| Formula | Symmetry | Method | Remark | Highest zone-center phonon frequency [cm⁻¹] |
|---|---|---|---|---|
| V₃HfO₆ | No. 148 | PET-OMat-S (machine-learned potential) | without LO-TO splitting | 735 |
| Ga₅NAs₃Sb | No. 160 | PET-OMat-S (machine-learned potential) | without LO-TO splitting | 546 |
| FeCr₃ | No. 194 | MEAM (force field) | without LO-TO splitting | 209 |
| B₆NP₅ | No. 25 | PBEsol | without LO-TO splitting | 916 |